DFT results

[GGA-PBEsol] Y₃AlN₄ (R3̄m, rhombohedral), Ge(N) center (next to 6 Y), 1 in 16: lattice constant a = 3.362 Å, lattice constant c = 32.81 Å, mean distance from the doped site to its 6 nearest neighbours = 2.605 Å, change in volume per atom = 4.457 %
[GGA-PBEsol] (110)-oriented Sc₃InAlN₅ surface (I4mm, tetragonal), 4.5 Å film: mean distance to the nearest neighbour = 2.084 Å, distance between the film's outermost nuclei = 2.360 Å, shortest distance between two atoms = 1.943 Å
[GGA-PBE] (101̄0)-oriented hexagonal close-packed lanthanum surface, 6.3 Å film (remark: doubtful: it includes the strain energy of another functional's geometry): surface energy = 0.73 J/m2
[r2SCAN+D4] rock-salt LaSb (Fm-3m), (001) surface, 9.8 Å film: surface energy = 0.62 J/m2